Experimentally, GeO2 (quartz type, P3121) has a formation enthalpy of -131.7 kcal/mol. According to hybrid DFT (HSE06), GeO2 (C2/m) has a formation energy from the elements of -1.6 eV per atom.